Calculated properties

Calculations on a free-standing HfO2 slab (parent phase: polar orthorhombic Pca21, orientation: (101), cation layers: 8) (c as the polar axis, uptake of 1 HF per surface in a 36 Å² cell) with r2SCAN+rVV10 (remark: not checked against measurements) yield a cation layer 7 effective coordination number (layers numbered from the +P face) of 6.2 and a cation layer 8 effective coordination number (layers numbered from the +P face) of 5.5.

With r2SCAN+rVV10, we obtain for an unsupported (110) nanosheet comprising 8 cationic layers of m-Hf0.5Zr0.5O2 (P21/c) (Hf and Zr occupying alternate planes, +1.5% equibiaxial strain, adsorbate-free) (remark: not checked against measurements) an effective coordination number CN_eff for cation plane 7, starting from the termination with the higher vacuum level of 6.4 and an effective coordination number CN_eff for cation plane 8, starting from the termination with the higher vacuum level of 5.3.